Calculated properties

When a slab model of the orthorhombic Pca21 HfO<sub>2</sub> (001) surface (free-standing, 6 cation layers) (polar axis c, with 2 H2O taken up on each face per 26 Å² cell, faces named by its polarization as cut) is calculated with r2SCAN+rVV10 (remark: not checked against measurements; the film left that phase as it relaxed, and what it became depends on the search), the interlayer spacing between cation layers 1 and 2 (numbered from the positively polarized surface) is 2.313 Å, the interlayer spacing between cation layers 2 and 3 (numbered from the positively polarized surface) is 2.820 Å, the interlayer spacing between cation layers 3 and 4 (numbered from the positively polarized surface) is 2.298 Å, the interlayer spacing between cation layers 4 and 5 (numbered from the positively polarized surface) is 2.820 Å and the interlayer spacing between cation layers 5 and 6 (numbered from the positively polarized surface) is 2.314 Å.
When an M-phase (P21/c) ZrO<sub>2</sub> (110) film with 8 layers of metal ions and vacuum on both sides (at +1.5% biaxial strain, bare) is calculated with r2SCAN+rVV10 (remark: not checked against measurements), the cation layer 1–2 spacing (surface layer = 1, avg. of both sides) is 1.221 Å, the cation layer 2–3 spacing (surface layer = 1, avg. of both sides) is 2.286 Å, the cation layer 3–4 spacing (surface layer = 1, avg. of both sides) is 1.396 Å and the cation layer 4–5 spacing (surface layer = 1, avg. of both sides) is 2.192 Å.
When an M-phase (P21/c) Hf<sub>0.5</sub>Zr<sub>0.5</sub>O<sub>2</sub> (101) film with 8 layers of metal ions and vacuum on both sides (Hf and Zr in alternate planes, bare) is calculated with r2SCAN+rVV10 (remark: not checked against measurements), the cation layer 1–2 spacing (surface layer = 1, avg. of both sides) is 1.236 Å, the cation layer 2–3 spacing (surface layer = 1, avg. of both sides) is 1.970 Å, the cation layer 3–4 spacing (surface layer = 1, avg. of both sides) is 1.611 Å and the cation layer 4–5 spacing (surface layer = 1, avg. of both sides) is 1.743 Å.